Compound; Space group; System; Functional; Remark; Result; observed
In4AuPt; R-3m, No. 166; -; PBE; -; "length of lattice vector a 4.639 angstrom; c-axis lattice parameter 22.84 angstrom; ρ 9.965 g/cc; average nearest-neighbor distance ⟨dNN⟩ 2.806 angstrom; closest atom–atom distance 2.777 angstrom"; -
AlGaInSbAs2; C2, No. 5; -; MACE-MPA-0 (machine-learned potential); -; cell volume per atom 27 Å³ per atom; -
AlGa2P2As(11-20) surface; P3m1, No. 156; film thickness 7.9 Å; PBEsol+D3; -; calculated minimum vertical band gap 1.490 eV; -
HgCd3SeTe3(11-20) surface; R3m, No. 160; film thickness 9.1 Å; PBE; doubtful: it includes the strain energy of another functional's geometry; specific surface energy 0.2 J/m^2; -
TaWSSe3; P3m1; I substituting for Se (site 2 of 3), 1 in 12; PBE+D3(BJ); -; electronic DOS in a window of about ±0.4 eV centered on the Fermi energy 0.280 states/eV per atom; -
InTe(110) surface; C2/m, No. 12; film thickness 8.3 Å; PW91; -; conduction band minimum below the vacuum level 4.4 eV; -
hcp Pb(0001) surface; -; film thickness 14.9 Å; PBEsol; -; specific surface energy 0.4 J/m^2; Pb (fcc, Fm-3m): mean surface energy = 0.61 J/m² (best value, extrapolated to 0 K)
chalcopyrite AlCuTe2(110) surface; -; film thickness 4.3 Å; PBE; -; conduction band minimum below the vacuum level 3.6 eV; -